Computed values

Within HSE06+D3, AlGeTe (space group R-3m, #166) (temperature: 300) is found to have a lattice thermal conductivity along c at 300 K by the Boltzmann equation in HSE06 of 3.44 W/(m K).
Within HSE06, Zn₂GaO₂N (space group P6₃mc, #186) (temperature: 300) is found to have a lattice thermal conductivity along c at 300 K by the Boltzmann equation in HSE06 of 41.33 W/(m K).
Zn₄Ta₂O₉ (space group P-3c1, #165) (temperature: 300) was studied in HSE06, where its lattice thermal conductivity along c at 300 K by the Boltzmann equation in HSE06 equals 2.95 W/(m K).